Simulation summary

LiUO3 (R3c), (10-14) surface by DFT-r2SCAN (remark: may be polar) -> surface energy σ 1.01 J/m^2
orthorhombic LaScO3 (Pnma), start: HSE06 by G0W0 from HSE06 (with r2SCAN's spin-orbit coupling added) -> lowest direct HSE06+G0W0 bandgap with SOC 7.12 eV, minimum direct gap minus fundamental gap (G0W0 on HSE06, with spin-orbit coupling) 0.00 eV
NaCl-type LaS by DFT-r2SCAN -> density 5.57 g/cm3, energy above the convex hull of competing phases -132 meV/atom, cohesive energy E_c 5.87 eV per atom, DOS at the Fermi level 0.59 per eV per atom; vs lab value: density 5.75 g/cm³ (293 K), cohesive energy 281.16 kcal/mol, or 6.0961 eV per atom
InAl(BO3)2 (R-3) by derived from the RPA on formation and cohesion (on r2SCAN's orbitals) -> RPA formation energy per O atom -4.47 eV
monoclinic nickel rhodium telluride (NiRh2Te4) (C2/m) by DFT-r2SCAN -> max. atomic moment 0.54 μB, magnetisation μ_0M 0.00 T, unsigned degree of spin polarisation at E_F 0.00 %, min(E_non-FM) − E_FM -9 meV per magnetic atom
monoclinic mercury phosphide (HgP) (C2/m) by DFT-HSE06 -> computed E_gap 0.80 eV
cubic TiBe intermetallic (Pm-3m), (211) face by DFT-r2SCAN -> workfunction 3.81 eV
CeNi6Zn6 (Immm), (001) surface, no spin by DFT-r2SCAN -> surface energy σ 1.57 J/m^2
orthorhombic hafnium titanium carbide (Hf3TiC4) (Cmmm), double counting: fixed, bands: r2scan, kelvin: 600 by r2SCAN+DMFT at 600 K with a fixed double counting -> DMFT magnetic-ion character of the band-edge states (lesser of the two edge values, 0 if there is no gap or a broad band defines it) 0.00 %
B4 MgS by DFT-r2SCAN -> computed E_gap 4.15 eV
trigonal strontium calcium phosphide (SrCa2P2) (P-3m1) by diffusion Monte Carlo on cohesion (with LDA's fixed nodes, against r2SCAN+rVV10) -> ΔE_coh (DMC − DFT) -0.29 eV per atom
orthorhombic thorium tungsten boride (ThWB4) (Cmmm) by DFT-r2SCAN -> K_0 235 GPa